DFT results

At the r2SCAN level, Sr₂Zn₂As₃ (C2/m) (remark: another defect is cheaper) shows an E_form of the lowest-energy stoichiometric antisite pair of 2.48 eV.
According to r2SCAN, ZnMn2Te4 (Fd-3m) has an E_form of the lowest-energy stoichiometric antisite pair of 0.72 eV.
According to r²SCAN+rVV10, PdSiS₃ (C2/m) has an E_form of the lowest-energy stoichiometric antisite pair of 2.91 eV.
According to r²SCAN+rVV10, La₄PtSe₃ (Cmmm) (remark: another defect is cheaper) has an E_form of the lowest-energy stoichiometric antisite pair of 7.09 eV.
At the r2SCAN level, Y₃Al (Pm-3m) shows an E_form of the lowest-energy stoichiometric antisite pair of 1.61 eV.
At the r2SCAN level, Mn₅Ga₂Si (Cmcm) (elements: metals) shows an E_form of the lowest-energy stoichiometric antisite pair of 0.06 eV.
At the r2SCAN level, Y₄Mg₃Rh₂ (P2/m) shows an E_form of the lowest-energy stoichiometric antisite pair of 0.79 eV.
According to r2SCAN, Fe7Ni5 (Cmmm) (elements: metals) has an E_form of the lowest-energy stoichiometric antisite pair of 0.01 eV.
According to r2SCAN, Fe3Ni3Pt2 (Fmmm) has an E_form of the lowest-energy stoichiometric antisite pair of -0.24 eV.
At the r2SCAN level, Nb2Be (I4/mcm) shows an E_form of the lowest-energy stoichiometric antisite pair of 1.85 eV.
At the r2SCAN level, Y₄PtS₂ (Cmcm) (elements: metals) (remark: another defect is cheaper) shows an E_form of the lowest-energy stoichiometric antisite pair of 5.87 eV.
At the r2SCAN level, CaThMn₄Ge₄ (Cmmm) shows an E_form of the lowest-energy stoichiometric antisite pair of -0.24 eV.